Simulation summary

sapphire (Al$_2$O$_3$), C–C defect pair (CO–CO), charge -1, spin 1/2, about C1 symmetry, nucleus: Al with 5 O at 1.81 to 2.12 Å and 1 C at 1.99 Å, 1.99 Å from the atom with the most spin; DD-PBE0 on HSE06 geometries (remark: the isotropic part lacks core polarization); isotropic component of the aluminum-27 hyperfine interaction: 13.4 MHz; ²⁷Al anisotropic hyperfine constant b (A∥ = a + 2b): 3.12 MHz